At the r2SCAN meta-GGA level, InPd₃Mg₂Y₃ (#38) shows a volume-normalised absorption cross-section of a small spherical particle in water over 400–700 nm of 24 μm²/μm³ and a volume-normalised absorption cross-section of a small spherical particle in water over 700–1350 nm of 6.6 μm²/μm³.
According to r2SCAN+rVV10, FrEuZnTe3 (Cmcm) has a g(E_F) of 0.52 per eV per atom.